* rutile SnO₂ (#136): GW (G0W0 from PBE) theoretical electronic band gap 2.5 eV [lab value: band gap = 3.7 eV (n-type)]